| formula | case | functional | remark | electronic complexation energy (reactant complex minus separated reactants) [kJ mol⁻¹] | electronic energy of transition state 1 (silicon–oxygen bond formation) referenced to the infinitely separated reactants [kJ mol⁻¹] | electronic energy of adduct IM1 with respect to the separated reactants [kJ mol⁻¹] | electronic energy of TS2 (Si-H bond cleavage) relative to the separated reactants [kJ mol⁻¹] | electronic energy change from the isolated reactants to the second intermediate (bond cleaved, center bearing a new group) [kJ mol⁻¹] | E_elec(TS3, H transfer) − ΣE_elec(isolated reactants) [kJ mol⁻¹] |
|---|---|---|---|---|---|---|---|---|---|
| Si-H cleavage reaction between the OH⁻ anion and SiGe in aqueous media (cluster model: SiH(GeH₃)₂-H) | associative attack at 1 molar etchant, with 3 more water molecules included explicitly | ωB97M-V/SMD//B3LYP-D4 | this method missed its lab check | -21.8 | -14.1 | -40.2 | 8.5 | 0.7 | 6.8 |